First-principles data

Zr3Hf3Ge2Si [#189]
functional: DFT-PBEsol
calculated band-gap energy: 0.00 eV

Ti3Mo2Al [#123]
functional: HSEsol
calculated band-gap energy: 0.00 eV